Calculated properties

Al2Ga2P3As (space group Pm), -1.6% uniaxial strain along [100]; DFT (LDA); atomic volume: 20.4 Å^3/atom
LaBiAl2O6 (space group P4/mmm); PET-OMat-S (machine-learned potential) (remark: without LO-TO splitting); highest phonon wavenumber at q = 0 (without LO–TO splitting): 676 cm-1
SrTl (space group Pm-3m), -1.2% biaxial strain in the (001) plane; DFT-PBEsol; lowest optical phonon frequency at Γ (imaginary shown as negative): 93.87 cm-1
Al6TeSe3S2, sheet; HSE06@PBE; calculated band-gap energy: 2.74 eV
Li4AlGa3O8 (space group P1), +2.4% biaxial strain in the (001) plane; HSE06@PBE; calculated band-gap energy: 5.33 eV
SnSi3O8 (space group C2/m), -2% biaxial strain in the (010) plane; HSE06@PBE; calculated direct band gap: 5.618 eV
SnSc2Te4 (space group R-3m); DFT-HSE06; calculated band-gap energy: 0.82 eV
Ga4Se3S, sheet; DFT-PBEsol (remark: doubtful); E_vac − E_CBM: 3.84 eV
Ba4AlSn3 (space group Pmm2), +1.2% biaxial strain in the (001) plane; DFT-PBE; maximum distance from Sn to its first-shell neighbors: 3.002 Å; ε⊥ (normal to the (001) plane): -0.855 %
CaTaNbO6 (space group F-43m); DFT-PBE; atomic volume: 13.8 Å^3/atom
In4S5Se (space group C2), +1% uniaxial strain along [100]; DFT (LDA); lowest optical phonon frequency at Γ (imaginary shown as negative): 59.16 cm-1
chalcopyrite-type LiPN2; DFT-r2SCAN; hole effective mass mh* harmonically averaged over directions: 1.240 m₀
Nb2RuCo3 (space group P63/mmc); PET-OMat-S (machine-learned potential); formation enthalpy: -0.16 eV/atom
RuRh (space group Cmmm); DFT-PBE (remark: doubtful: it includes the strain energy of another functional's geometry); formation enthalpy: 0.41 eV/atom
NbMo (space group Cmmm); DFT-PBEsol; electronic density of states at the Fermi level N(EF): 0.583 states/eV per atom; mean Fermi velocity ⟨vF⟩: 8.170 10⁵ m/s; arithmetic mean of the Voigt and Reuss shear moduli: 82.58 GPa; Hill Young's modulus EH: 221.8 GPa; VRH Poisson's ratio: 0.343; isotropic aggregate VP: 6.008 km/s
LiSbS2 (space group C2/c); DFT-PBEsol; relative energy E_rel (reference: P3m1 structure): -131.2 meV per atom